Calculated properties

## LiFeVO₄ (#62), ion: Fe, by: vacancy, directions: 1
r²SCAN+U (on a learned potential's structures, which DFT didn't relax again where its forces were small, with any size correction from that potential's own relaxations) results
migration energy for vacancy-mediated Fe diffusion along the most favorable pathway: 1.37 eV

## Hf₂Te (#129)
r2SCAN results
largest {hkl} Wulff area fraction: 88 %
Wulff shape flatness: 15.63
elongation of the Wulff shape: 1

## LuZr₂As₃ (#69)
r2SCAN results
E_form: -1.41 eV atom⁻¹

## In₃AlO₆ (#206)
HSE06 results
atomic volume: 11.9 Å^3/atom

## Sn3SiO4(PO4)2 (P212121)
r2SCAN results
density: 4.23 g/cc
formation energy ΔEcp relative to the most competing phases: 74 meV per atom
cohesive energy (E_coh): 5.24 eV atom⁻¹

## KPt₂Ge (#140)
r2SCAN results
calculated band gap Eg: 0.00 eV

## o'-P₂O₅
G0W0 from r²SCAN results
smallest direct quasiparticle gap from G0W0 on top of r2SCAN: 9.36 eV
G₀W₀/r²SCAN gap difference Eg(direct) − Eg(fundamental): 0.00 eV

## Ag₇CdIn₄ (#12)
r2SCAN results
total magnetic moment per atom: 0.00 Bohr magnetons per atom

## Hf2B3 (Cmcm)
r2SCAN results
shear modulus μ: 214 GPa
Young's modulus: 490 GPa

## fcc Co
r2SCAN results
shear modulus μ: 108 GPa
Young's modulus: 276 GPa
experiment: Young's modulus = 199.7 GPa (β (fcc), 298 K); Co (P63/mmc): shear modulus = 76.3 GPa

## BeSiP₂ (#122)
LAK results
density: 2.43 g/cc
formation energy ΔEcp relative to the most competing phases: -147 meV per atom

## Ca₂PbZrO₆ (#2), (111̄) face
r2SCAN results
surface energy σ: 1.01 J m⁻²